First-principles data

| Formula | Symmetry | Functional | Result |
|---|---|---|---|
| Zr$_5$NbZn$_4$ | P4/mmm | r²SCAN | number of 4d electrons per zirconium atom in filled states 3.4; DOS-weighted average of E − E$_F$ over occupied Zr 4d states -1.54 eV; number of 4d electrons per niobium atom in filled states 4.4; DOS-weighted average of E − E$_F$ over occupied Nb 4d states -1.30 eV; number of 3d electrons per zinc atom in filled states 9.9; DOS-weighted average of E − E$_F$ over occupied Zn 3d states -7.19 eV |
| praseodymium indate | Pnma | r²SCAN | number of 2p electrons per oxygen atom in filled states 4.9; mean energy of the filled oxygen 2p states measured from the valence band edge -1.59 eV |
| Pt$_2$AlO$_6$ | Pnnm | r²SCAN | magnetic moment per atom 0.11 μB per atom |
| TiSn$_2$V$_2$S$_6$ | C2/m | r²SCAN | DOS-weighted average of E − E$_F$ over occupied V 3d states -1.99 eV; number of 3p electrons per sulfur atom in filled states 4.7; DOS-weighted average of E − E$_F$ over occupied S 3p states -3.62 eV |
| Na$_2$TlNiO$_4$ | P2/m | HSE | magnitude of the largest Ni magnetic moment within atomic spheres 0.97 μB |
| HfCoIrGa | F$\bar{4}$3m | r²SCAN | calculated band gap including spin-orbit coupling 0.00 eV |
| Ta2Pd9Sn | P4/mmm | r²SCAN | average Ta Bader charge 1.60 e; average Pd Bader charge -0.43 e; average Sn Bader charge 0.65 e |
| MgInF$_5$ | C2/c | r²SCAN | shear modulus μ 41.8 GPa; elastic modulus 109 GPa; Poisson's ratio 0.31; calculated density 4.25 g/cm3; B 94.0 GPa; universal anisotropy index A^U 2.4 |
| LaIr$_6$Sn$_4$ | P$\bar{6}$m2 | r²SCAN | resistivity × MFP, worst axis 32.7 ×10⁻¹⁶ Ω m² |
| TiCo$_5$ | Cmmm | r²SCAN | elastic constant C$_{44}$ 125 GPa; elastic constant C$_{55}$ 159 GPa; elastic constant C$_{66}$ 134 GPa |
| La$_3$Cu$_{11}$ | Immm | r²SCAN | resistivity × MFP, worst axis 32.2 ×10⁻¹⁶ Ω m² |
| MnSbS2Cl | Pnma | r2SCAN+rVV10 | Mn-site V$_{zz}$ -2.04 ×10²¹ V/m²; asymmetry parameter of the electric field gradient at Mn 0.82; Mn quadrupolar coupling magnitude 16.3 MHz; highest-frequency Mn NQR line 4.43 MHz; Sb-site V$_{zz}$ -20.8 ×10²¹ V/m²; asymmetry parameter of the electric field gradient at Sb 0.09 |
| Sc$_3$B$_4$ | Immm | r²SCAN | resistivity × MFP, worst axis 23.8 ×10⁻¹⁶ Ω m²; transport spin polarization 21 % |
| C9H16BF4FeN5O3 | Cc | r2SCAN+rVV10 | number of 3d electrons per iron atom in filled states 6.3; mean energy of the filled iron 3d states measured from the valence band edge -2.07 eV; number of 2p electrons per boron atom in filled states 0.8; mean energy of the filled boron 2p states measured from the valence band edge -6.21 eV; number of 2p electrons per carbon atom in filled states 3.0; mean energy of the filled carbon 2p states measured from the valence band edge -4.40 eV |
| monoclinic CrLaBa2O6 | C2/m | r2SCAN+U | Ba-site V$_{zz}$ -3.38 ×10²¹ V/m²; asymmetry parameter of the electric field gradient at Ba 0.97; Ba quadrupolar coupling magnitude 19.3 MHz; highest-frequency Ba NQR line 11.1 MHz; La-site V$_{zz}$ 4.40 ×10²¹ V/m²; asymmetry parameter of the electric field gradient at La 0.58 |
| Ba$_2$CeAlS$_5$ | Cmc2$_1$ | HSE | calculated E$_g$^dir 2.64 eV |
| diphosphorus tetrabromide | P$\bar{1}$ | r2SCAN+rVV10 | electron band mass 1.20 m_0 |
| CuUCl$_6$ | C2/m | r2SCAN+U+rVV10 | mean atomic volume 25.1 Å3/atom |
| Cs$_4$Hg$_2$ZnBi$_2$ | C2/m | r2SCAN+rVV10 | number of 5p electrons per cesium atom in filled states 6.0; mean energy of the filled cesium 5p states measured from the valence band edge -9.63 eV; number of 5d electrons per mercury atom in filled states 10; mean energy of the filled mercury 5d states measured from the valence band edge -6.91 eV; number of 3d electrons per zinc atom in filled states 10; mean energy of the filled zinc 3d states measured from the valence band edge -7.18 eV |
| Tl$_2$Ga$_2$Sb$_2$O$_7$ | P$\bar{3}$m1 | r²SCAN | effective mass of holes in the a–b plane 6.6 m_0; hole eff. mass (c direction) 6.3 m_0 |
| CuAg$_2$ | P4/nmm | r²SCAN | average Cu Bader charge 0.05 e; average Ag Bader charge -0.03 e |
| ZrCoPtIn | F$\bar{4}$3m | r²SCAN | interband ε$_2$ at 3 eV 17; interband ε$_2$ at 5 eV 11 |
| RaAl2O(BO3)2 | R32 | HSE | calculated bandgap 6.06 eV |
| CaMgIr$_4$ | F$\bar{4}$3m | r²SCAN | bulk modulus B 194 GPa |